First-principles data

tantalum diffusion along the Σ5 (210)[001] symmetric tilt grain boundary in fcc iridium by DFT-r2SCAN (remark: this method missed its lab check) → excess energy of Ta on a substitutional site over the most favorable Ta configuration there 0.00 eV, substitutional tantalum–iridium vacancy pair energy relative to the most stable tantalum state there 1.16 eV, Ta interstitial(cy) energy relative to the Ta ground-state configuration there 1.70 eV